Simulation summary

La substituting for Hf at the (011) twin boundary in monoclinic HfO2, q = -1, 1 solute atom per 1.13 nm² by HSE06 (remark: not checked against measurements; no finite-size charge correction; the two grains differ in potential) → segregation energy at the most stable site, relative to a substitutional site in bulk HfO2 (negative = favorable segregation) -1.42 eV